Simulation summary

Formula & Symmetry & Case & observed & Functional & Remark & Calculated band gap [eV] \\
\hline
orthorhombic CoYLa & Immm & +1.6% uniaxial deformation along [100], cell otherwise fixed & - & DFT (PBEsol) & - & 0.00 \\
orthorhombic PdSr3Ba2 & Immm & -1.6% isotropic strain within the (001) plane & - & DFT (PBEsol) & - & 0.00 \\
trigonal SnSi3 & P-3m1 & at p = 1.5 GPa & - & r2SCAN meta-GGA & doubtful: the gap is so narrow that the bands may be crossed or inverted & 0.08 \\
rhombohedral HgMn4STe4 & R3m & - & - & HSE12 & not the ground state & 1.22 \\
CuPt-ordered GaInP2 & - & +2% isotropic strain within the (10-10) plane & unstrained Ga0.5In0.5P (CuPt-ordered, R3m): band gap = 1.85 eV (298 K, ordered alloy, smallest gap observed) & HSE06 hybrid DFT & - & 1.24 \\
rhombohedral PtF3 & R-3c & - & - & AM05 & - & 0.00 \\
trigonal Zn2HgCd5S8 & P3m1 & constrained to the Cd5HgZn2Se8 lattice & - & PBEsol+D3(BJ) & - & 0.42 \\
emplectite BiCuS2 & - & -2.4% uniaxial deformation along [001] & unstrained BiCuS2 (Pnma): band gap = 1.65 eV & sX-LDA & - & 1.27 \\
triclinic AlAgCl3Br & P1 & constrained to the AgGaCl3Br lattice & - & GW (G₀W₀@HSE06) & - & 6.48 \\
trigonal NiRbAsF6 & P3 & - & - & r2SCAN meta-GGA & - & 3.18 \\
trigonal Zn6S3SeTe2 & P3m1 & - & - & M05-2X & - & 3.62 \\
orthorhombic TiNbN2 & Pmc2_1 & constrained to the NbMoN2 lattice & - & AM05 & - & 0.00 \\